According to SevenNet-0 (machine-learned potential), SrCu2O4 (space group I41/a) has a formation energy from the elements of -1.30 eV per atom.
According to PBEsol, rhombohedral Cd₄HgSTe₄ (space group R3m, No. 160) has a formation energy from the elements of -0.35 eV per atom.
According to SG4, BaHgIn (space group P63/mmc) has a formation energy from the elements of -0.49 eV per atom.
According to SG4, orthorhombic BAl₆P₂As₅ (space group Imm2, No. 44) (remark: doubtful: it includes the strain energy of another functional's geometry) has a formation energy from the elements of -0.24 eV per atom.